1. Ni2AuCuPb4 [P2/m]: DFT (r2SCAN) average DOS within approximately ±0.4 eV of the Fermi level 0.523 states/eV per atom
2. B2 TiRu [Pm-3m], Pb substituting for Ru, 6.25% Pb: hybrid DFT (HSE06) average DOS within approximately ±0.4 eV of the Fermi level 0.226 states/eV per atom